Simulation summary

Task: estimate the PBEsol+DMFT result for tetragonal titanium vanadium boride Ti2VB2 [P4/mbm].
Answer: largest lasting moment of a d shell in the paramagnet 0.746 μB, largest instantaneous moment of a d shell 1.990 μB and mass enhancement of the quasiparticles 1.500

Task: estimate the BEEF-vdW result for tetragonal lithium silver gallium selenide LiAgGa2Se4 [I-42m] (remark: doubtful: the result may have an error that comes from the set-up or the analysis).
Answer: lowest optical phonon at the zone centre (negative if imaginary) -47.01 cm⁻¹

Q: What does PET-OMat-S (machine-learned potential) give for monoclinic manganese rhenium iron boride MnRe2FeB4 [Pm]?
A: The transverse speed of sound in a polycrystal is 3.221 km/s and the elastic Debye temperature is 510.9 K.

Task: estimate the DFT-LDA result for rhombohedral ScBiSeTe2 [R-3m].
Answer: calculated band gap 0.69 eV

Q: What does DFT (PBEsol) give for trigonal InBaO6I [P312]?
A: The volume is 16.0 Å³ per atom.

Q: What does DFT (PBEsol) give for orthorhombic WMoNi2Ge4Si4 [C222] (cell parameters taken from Ti2MoWGe4Si4)?
A: The density of states within about 0.4 eV of the Fermi level is 0.687 states/eV per atom.

Task: estimate the PET-OMat-S (machine-learned potential) result for cubic Ir7Ga intermetallic [Fm-3m].
Answer: shear modulus (Hill average) 164.1 GPa, Young's modulus (Hill average) 418.2 GPa, elastic constant C11 463.9 GPa, elastic constant C12 231.9 GPa, elastic constant C44 207.0 GPa and Poisson's ratio (Hill average) 0.275

Task: estimate the DFT (PBEsol) result for cubic Ca4H5F3 [P-43m].
Answer: volume 13.1 Å³ per atom

Task: estimate the DFT (r2SCAN) result for monoclinic BiPb2SbSe5 [Cm].
Answer: formation energy -0.45 eV per atom

Q: What does DFT (r2SCAN) give for trigonal calcium lanthanum nickel arsenide CaLaNi2As2 [P-3m1]?
A: The resistivity times mean free path, ρλ (along c) is 1083 10⁻¹⁶ Ω m².

Q: What does r²SCAN+SOC give for rhombohedral tin silicide Sn7Si [R3m] (biaxial ε_∥ = +0.75%, (11-20) plane)?
A: The density of states within about 0.2 eV of the Fermi level is 0.045 states/eV per atom.

Q: What does MACE-MPA-0 (machine-learned potential) give for tetragonal barium platinum oxide Ba3PtO4 [I4/mmm]?
A: The elastic constant C11 is 169.0 GPa, the elastic constant C12 is 92.79 GPa, the elastic constant C13 is 24.68 GPa, the elastic constant C33 is 91.20 GPa and the elastic constant C44 is 0.14 GPa.